First-principles data

ωB97X-D3(BJ) predicts that the gas-phase abstraction RuCl2(CO)3 + SiCl3 → RuCl(CO)3 + SiCl4 has a Ru-Cl distance (reacting bond in the first reactant) of 2.31 Å, a Ru-Cl Mayer bond order (reacting bond in the first reactant) of 0.95 and a Hirshfeld charge on the Ru in the first reactant of 0.39 e.
ωB97X-D3(BJ) gives the gas-phase protolysis RuCl4 + CH3CH(CH3)OH → Ru(CH3CH(CH3)O)Cl3 + HCl (remark: a ground state's spin is unsure) a Ru-Cl distance (reacting bond in the first reactant) of 2.16 Å, a Ru-Cl Mayer bond order (reacting bond in the first reactant) of 1.10 and a Hirshfeld charge on the Ru in the first reactant of 0.51 e.